compound, symmetry, system, method, remark, result
cubic Cu, "Fm-3m, No. 225", "freestanding 0.72-nm-thick (100)-oriented thin film, 4 atomic layers thick, top surface covered by an ordered oxygen overlayer at 7.8 atoms nm⁻²", PBEsol on rescaled r²SCAN geometries, -, density of states at the Fermi level (per atom of the conductor) 0.366 states/(eV atom)
cubic Nb, "Im-3m, No. 229", "freestanding 1.16-nm-thick (100)-oriented thin film, 7 ML thick", r²SCAN, -, density of states at the Fermi level 1.05 states/(eV atom)
tetragonal NbAs, "I4_1md, No. 109", "isolated [110] nanowire with a diameter of 0.61 nm, made, wire stoichiometry Nb4As4, 8 atoms in the 1D unit cell", PBEsol on rescaled r²SCAN geometries, partly reconstructed from the ideal cut, density of states at the Fermi level 0.318 states/(eV atom)
tetragonal Os2Al3, "I4/mmm, No. 139", "disorder due to antisite defects, long-range order parameter 0.00, where 1 is ordered and 0 random, begun with parallel moments", r²SCAN on PBEsol geometries, "the lattice partly rebuilt itself on relaxing; a cell changed shape, which a film might not allow; this functional tends to overestimate metals' moments", density of states at the Fermi level 0.40 states/(eV atom); energy above the perfect crystal 0.345 eV/atom
Pt2Al3, P-3m1, "randomly placed Pt atoms on Al sites, 6.0 per 100 lattice sites, or 10% of the Al sites", r²SCAN on PBEsol geometries, -, density of states at the Fermi level 0.28 states/(eV atom)
orthorhombic TiSi2, "Fddd, No. 70", "freestanding 0.64-nm-thick (001)-oriented thin film, a < b < c setting, 3 atomic planes", PBEsol on rescaled r²SCAN geometries, -, density of states at the Fermi level 0.732 states/(eV atom)
tetragonal Mo2N, "I4_1/amd, No. 141", "random substitution of nitrogen by hydrogen, 19% of N sites, equivalent to 6.2 per 100 total lattice sites", LDA on PBEsol geometries, "the perfect host distorts too; even the perfect host changes shape in PBEsol, so it may not keep this structure", density of states at the Fermi level 0.53 states/(eV atom)
orthorhombic PtSi, "Pnma, No. 62", "randomly distributed O interstitials, defect-to-lattice-site ratio 12.0:100", LDA on PBEsol geometries, "the perfect host distorts too; the lattice partly rebuilt itself on relaxing; a cell changed shape, which a film might not allow; not fully relaxed", density of states at the Fermi level 0.25 states/(eV atom)
orthorhombic Al2Ti, "Cmmm, No. 65", "Al lattice sites left vacant at random, 9% of Al sites, equivalent to 6.2 per 100 total lattice sites", GGA-PBEsol, -, density of states at the Fermi level 0.65 states/(eV atom)
cubic Mo, "Im-3m, No. 229", "isolated [111] nanowire with a diameter of 0.47 nm, made, 3 atoms in one repeat length", PBEsol on rescaled r²SCAN geometries, the relaxation wasn't fully converged; functionals differ widely on its moments, density of states at the Fermi level 1.90 states/(eV atom)
cubic Mo3Al, "Pm-3n, No. 223", "isolated [111] nanowire with a diameter of 0.6 nm, made, wire stoichiometry Al4Mo12, 16 atoms in the 1D unit cell", PBEsol + non-self-consistent spin-orbit coupling on rescaled r²SCAN geometries, "functionals differ widely on its moments; its moments gain little, and may vanish with more k-points; run without spin, though it may be magnetic", density of states at the Fermi level 0.966 states/(eV atom)
tetragonal WSi2, "I4/mmm, No. 139", "isolated [110] nanowire with a diameter of 0.58 nm, made, wire stoichiometry W3Si6, 9 atoms in the 1D unit cell", PBEsol on rescaled r²SCAN geometries, partly reconstructed from the ideal cut, density of states at the Fermi level 1.05 states/(eV atom)
TiN, Fm-3m, "randomly placed Al atoms on Ti sites, 12.0 per 100 lattice sites, or 24% of the Ti sites", GGA-PBEsol, -, density of states at the Fermi level 0.32 states/(eV atom)
TaSi2, P6222, "randomly placed Ta vacancies, 3.2 per 100 lattice sites, or 10% of the Ta sites", LDA on PBEsol geometries, -, density of states at the Fermi level 0.27 states/(eV atom)
hexagonal TaN, "P-6m2, No. 187", "random substitution of tantalum by silicon, 24% of Ta sites, equivalent to 11.8 per 100 total lattice sites", LDA on PBEsol geometries, many defects may have changed form on relaxing, density of states at the Fermi level 0.19 states/(eV atom)
a-Ta45Si30N25, -, prepared by the melt-quenching technique, GGA-PBEsol, a learned potential made the glass, density of states at the Fermi level 0.40 states/(eV atom)
orthorhombic NiSi, "Pnma, No. 62", "random substitution of silicon by boron, 12% of Si sites, equivalent to 6.2 per 100 total lattice sites", GGA-PBEsol, "a cell changed shape, which a film might not allow", density of states at the Fermi level 0.27 states/(eV atom)
trigonal Ta2N, "P-3m1, No. 164", "random substitution of tantalum by molybdenum, 5% of Ta sites, equivalent to 3.0 per 100 total lattice sites", LDA on PBEsol geometries, -, density of states at the Fermi level 0.40 states/(eV atom)
cubic Ta, "Im-3m, No. 229", "isolated [110] nanowire with a diameter of 0.63 nm, made, 8 atoms in one repeat length", RPBE on rescaled r²SCAN geometries, "functionals differ widely on its moments; its moments gain little, and may vanish with more k-points", density of states at the Fermi level 1.14 states/(eV atom)
a-TiC, -, prepared by the melt-quenching technique, r²SCAN on PBEsol geometries, some light atoms bonded to each other; not fully relaxed; a learned potential made the glass, density of states at the Fermi level 0.40 states/(eV atom); energy above the Fm-3m crystal 0.525 eV/atom
a-Cu65P35, -, prepared by the melt-quenching technique, r²SCAN on PBEsol geometries, a learned potential made the glass, density of states at the Fermi level 0.30 states/(eV atom)
hexagonal Os, "P6_3/mmc, No. 194", "freestanding 0.43-nm-thick (0001)-oriented thin film, 2 ML thick", RPBE on rescaled r²SCAN geometries, -, density of states at the Fermi level 1.11 states/(eV atom)
cubic NiSi2, "Fm-3m, No. 225", "random substitution of silicon by germanium, 9% of Si sites, equivalent to 5.8 per 100 total lattice sites", r²SCAN on PBEsol geometries, -, density of states at the Fermi level 0.28 states/(eV atom)
NiAl, Pm-3m, "free-standing 1.07 nm thick (111) film, 13 atomic layers, both faces Al-terminated, with 7.1 N atoms/nm² adsorbed in an ordered layer on the top face", r²SCAN, -, density of states at the Fermi level (per atom of the conductor) 0.445 states/(eV atom)